Calculated properties

| Compound | Symmetry | System | Functional | Remark | Result |
|---|---|---|---|---|---|
| wurtzite AlN | - | point defect Tc(Al), minimum-energy configuration at every charge state | r²SCAN | not checked against measurements | lowest principal value of the elastic dipole (positive if it expands the crystal) (charge 0) 1.3 eV; middle principal value of the elastic dipole (positive if it expands the crystal) (charge 0) 8.2 eV; highest principal value of the elastic dipole (positive if it expands the crystal) (charge 0) 8.2 eV |
| bare CoSi2(111), ending in a Si-Co-Si trilayer | - | surface Co atom (bonded to 7 Si, and to C of the adsorbate; 0.2 Å below the adsorbate-free surface's top heavy atom) beside intact adsorbed Mo(CO)6, coverage 0.91 per nm² | r²SCAN+rVV10 | at best metastable, as a reacted form is lower | shortest bond length Co-Si 2.30 Å; longest bond length Co-Si 2.67 Å; bond length Co-C (to the adsorbate) 1.77 Å |
| Ti(NMe2)4 adsorbed on hydroxylated anatase TiO2(001), with 4.7 terminal OH per nm² | - | coverage 0.78 per nm², reacted: TiC8H25N4 (with H from the surface, on O) | RPBE-D3//r²SCAN+rVV10 | not checked against measurements; the real surface's reconstruction is left out; other products may be lower | reactive adsorption energy from the gas (negative if exothermic) -2.12 eV |
| Mn-decorated Σ5 (310)[001] symmetric tilt GB in face-centred cubic Rh | - | on Rh sites, solute coverage 4.38 atoms/nm² | LDA + Landauer transport | the same calculation in r2SCAN missed its lab check on pure metals' clean boundaries; the solute changed the boundary's structure; what a magnetic solute adds depends strongly on the functional; may not be converged | specific resistance added to the clean boundary's 0.018 fΩ m²; specific resistance 0.560 fΩ m²; mean electron reflection probability 56.9 %; Landauer conductance per area 1.016 ×10¹⁵ S/m² |
| glassy InGaZnO4 | - | O atom (bonded to 1 In, 1 Ga and 1 Zn at 1.84 to 2.08 Å), melt-quench model no. 8, without defects | HSE06 on r²SCAN geometries | such values missed their lab check; a learned potential made the glass | quadrupole coupling C_Q of ¹⁷O 5.51 MHz |
| the gas-phase reaction Sb(SiMe3)3 + HF → Sb(SiMe3)2F + SiHMe3 | - | - | transition-state theory on ωB97M-V//PBE0-D3(BJ) | not checked against measurements; the barrier from the reactants' complex may be much higher | log10 of the rate per molecule in s⁻¹ under 100 Pa of the co-reactant (200 °C) -17.6; log10 of the rate per molecule in s⁻¹ under 100 Pa of the co-reactant (300 °C) -13.9; log10 of the rate per molecule in s⁻¹ under 100 Pa of the co-reactant (400 °C) -11.3 |
| gaseous CuCl(py) | - | name: chloro(pyridine)copper | r²SCAN-D4//ωB97X-D3(BJ) | not checked against measurements | vertical electron affinity 0.58 eV; adiabatic electron affinity 0.88 eV; anion vertical detachment energy 0.93 eV |
| monoclinic Hf0.5Zr0.5O2, space group P21/c, doped with manganese (6.25% of cation sites) and containing 3.12% compensating oxygen vacancies | - | zero stress, one Hf15Zr15Mn2O62 special quasirandom structure (SQS) | r²SCAN | not checked against measurements | energy relative to the polar Pca21 phase -52.4 meV per formula unit |
| a free-standing (01-11) film of 3 cation layers cut from hexagonal (P-3m1) La2O3 | - | indexed on a 3.9 × 3.9 × 6.1 Å cell, bare | r²SCAN+rVV10 | not checked against measurements; rough | energy of a triplet state above the singlet 4.2 eV |
| Ta | Im-3m, #229 | freestanding 1.16 nm (100) film, 7 monolayers, 300 K, transport along [011] | r²SCAN | not checked against measurements | ballistic conductance per width 14.8 G₀/nm; ballistic conductance per cross-sectional area 0.993 ×10¹⁵ S/m²; ratio to the bulk's ballistic conductance per area 0.584; ratio to the bulk's conductivity (at the same constant relaxation time) 0.467 |
| polar Pca2₁ phase of ZrO2 with 6.25 cat.% Ti | - | uniform cation-plane-crossing switching path through Pbcm (oxygen crosses), (111) film, ε_biax = 0%, one quasirandom Zr30Ti2O64 cell | r²SCAN+rVV10 | - | mean travel of the anions relative to the cations 0.708 Å; effective charge of an anion over its travel -2.02 e |
| amorphous 2:1:1 indium-gallium-zinc oxide | - | O atom (bonded to 2 In, 1 Ga and 1 Zn at 1.89 to 2.49 Å), melt-quench model no. 7, without defects | r²SCAN | such values missed their lab check; a learned potential made the glass | quadrupole coupling C_Q of ¹⁷O 5.00 MHz; field-gradient asymmetry η 0.34 |